First-principles data

At the DFT (r2SCAN) level, K4CuV5O15Cl (P4) shows an on-site magnetic moment m_Cu of 0.70 μ_B.
At the r2SCAN+U+rVV10 level, cesium cerium cobalt chloride (CsCeCo2Cl8) (R-3, No. 148) shows an on-site magnetic moment m_Ce of 1.01 μ_B and an on-site magnetic moment m_Co of 2.56 μ_B.
At the DFT (r2SCAN) level, intermetallic NiRhCu (P3m1, No. 156) shows an on-site magnetic moment m_Ni of 0.87 μ_B, an on-site magnetic moment m_Rh of 0.46 μ_B and an on-site magnetic moment m_Cu of 0.04 μ_B.
At the DFT (r2SCAN) level, intermetallic CaMgNi4 (F-43m, No. 216) shows an on-site magnetic moment m_Ni of 0.39 μ_B.
At the DFT (r2SCAN) level, indium plutonium oxide (In2PuO6) (P42/mnm, No. 136) shows an on-site magnetic moment m_Pu of 2.14 μ_B.
According to DFT (r2SCAN), intermetallic Co2NiIr (P2/m, No. 10) has an on-site magnetic moment m_Ni of 0.66 μ_B and an on-site magnetic moment m_Ir of 0.60 μ_B.
At the DFT (r2SCAN) level, Sr6In2N (Fm-3m) shows an on-site magnetic moment m_Sr of 0.04 μ_B and an on-site magnetic moment m_In of 0.31 μ_B.
According to DFT (r2SCAN), intermetallic NiRhPt (Cmcm, No. 63) has an on-site magnetic moment m_Ni of 1.05 μ_B, an on-site magnetic moment m_Rh of 0.86 μ_B and an on-site magnetic moment m_Pt of 0.40 μ_B.